DFT results

Crystal & System & Method & Remark & Result \\
\hline
clean Ru(0001) surface & reaction RuO4 → RuO3* + O* at a full inhibitor layer of iodoethane (bound by EtI → C2H4* + I* + ½ H2; 2.5 per nm²), less one molecule per cell,, cell footprint 1.57 nm² & rev-vdW-DF2//r²SCAN+rVV10 & not checked against measurements; its electronic state is in doubt & reaction energy to the adsorbed products, relative to the separated reactants -4.82 eV \\
CHC(C)CH* → CHCC* + CH* on Mo(111) & - & RPBE//rev-vdW-DF2 & not checked against measurements & reaction energy for separately adsorbed reactants and products -0.17 eV \\